* monoclinic ordered Al₀.₈₇₅In₀.₁₂₅P₀.₅As₀.₂₅Sb₀.₂₅ in Cm, #8: r2SCAN meta-GGA hole effective mass (harmonic mean over directions) 0.278 m₀
* trigonal Ga₂AlPAs₂ in P3m1, #156: PET-OMAD-S (machine-learned potential) stiffness matrix element C44 33.62 GPa
* chalcopyrite CuGaTe₂, (110) slab, 8.5 Å film: r2SCAN meta-GGA electron affinity χ 3.79 eV
* chalcopyrite-type ZnSnP₂, (110) slab, 8.0 Å film: DFT (PBE) (remark: doubtful: it includes the strain energy of another functional's geometry) surface energy per unit area 0.74 J/m^2
* Pb4CdSTe4 in Cm, neutral Cd-on-Pb antisite (site 1 of 4), 30-atom cell, from the pure elements: DFT-LDA defect formation energy 0.29 eV
* rhombohedral ordered Hf₀.₅Zr₀.₅C in R3̄m, #166, Mo on the Hf site, 1 in 7: r2SCAN meta-GGA average DOS within approximately ±0.4 eV of the Fermi level 0.192 states/eV per atom
* orthorhombic MgSiN₂, O on the N site (site 1 of 2), 1 in 16: DFT-LDA (remark: doubtful: it includes the strain energy of another functional's geometry) substitution energy 0.76 eV
* B1 HfN, C on the N site, 1 in 16: DFT (PBEsol) average DOS within approximately ±0.4 eV of the Fermi level 0.298 states/eV per atom